Calculated properties

| Compound | System | Method | Remark | Fermi level at the +2/+1 charge-state crossover, relative to the monolayer WSe₂ VBM [eV] | Fermi level at the +1/0 charge-state crossover, relative to the monolayer WSe₂ VBM [eV] |
|---|---|---|---|---|---|
| W-on-Hf substitution near the interface between an amorphous HfO₂ overlayer and a WSe₂ monolayer | layer: amorphous HfO₂, distance from interface 1: 2.7 Å, bonded atoms: 7 O | r²SCAN+rVV10 | one site in one model; the same calculation in HSE06 missed its lab check | 0.50 | 1.20 |